Task: estimate the r2SCAN+rVV10 with HSE06 band edges result for the cubic ZnS(110)/CuScO2(11-20) heterojunction.
Answer: VBM of the film relative to the substrate -0.314 eV and CBM of the film relative to the substrate -0.563 eV

Task: estimate the r2SCAN+rVV10 with HSE06 band edges result for MgSiN2(100) covered by MgAg(100) (remark: this method failed a lab check: a barrier's change between two metals on one substrate).
Answer: φBn 2.70 eV and φBp 2.88 eV

Q: What does r2SCAN+rVV10 give for a CaCd2P2(0001)/BaMg2Sb2(0001) stack?
A: The ideal work of separation (W_sep) is 0.943 J m-2, the shortest interatomic distance across the interface is 2.75 Å and the interface dipole potential is -0.280 eV.

Task: estimate the r2SCAN+rVV10 result for a Rb2HgO2(001)/InP(100) stack.
Answer: ideal work of separation (W_sep) 0.669 J m-2, shortest interatomic distance across the interface 2.21 Å and interface dipole potential -3.24 eV

Task: estimate the r2SCAN+rVV10 result for a Nb(111)/KO(111) stack.
Answer: shortest interatomic distance across the interface 1.82 Å and interface dipole potential 2.49 eV

Q: What does r2SCAN with HSE06 band edges give for the a-HfO2/TaZr interface (remark: a learned potential made the glass; doubtful)?
A: The φBp is 4.31 eV.

Q: What does r2SCAN+rVV10 with HSE06 band edges give for Rh(111) bonded to InTaO4(010)?
A: The φBn is 2.05 eV.

Task: estimate the an estimate of the branch point (r2SCAN) result for Cd4Te2SeS (space group #121).
Answer: branch-point energy relative to the valence band maximum 1.03 eV